{"formula": "glassy HfSiO4", "case": "reaction Hf-O + H2O → Hf-OH + H-O of one molecule with one Hf-O bond, at one 2.01 Å bond picked for a low transition state, with the attacked Hf bonded to 6 O, and the leaving O to 1 Si and 1 Hf at an angle of 103° to the bond, with the molecule beside it, before it reacts", "xc": "r2SCAN+rVV10", "remark": "a learned potential made the glass; other bonds change too", "attacked-Hf Bader charge [e]": 2.58, "AIM charge on the departing oxygen atom [e]": -1.48, "partial charge (Bader) on the molecule's O [e]": -1.33, "partial charge (Bader) on the transferred H [e]": 0.68}
{"formula": "glassy HfO2", "case": "reaction Hf-O + H2 → Hf-H + H-O of one molecule with one Hf-O bond, in the product structure for one 1.92 Å bond of the attacked HfO7 unit, selected for low transition-state energy, the leaving O bridging 2 Hf at an angle of 113°", "xc": "r2SCAN+rVV10", "remark": "a learned potential made the glass; other bonds change too; the attacked bond doesn't fully break", "attacked-Hf Bader charge [e]": 2.59, "AIM charge on the departing oxygen atom [e]": -1.31, "net Bader charge on the reacting molecule's attacking H [e]": -0.54, "partial charge (Bader) on the transferred H [e]": 0.64}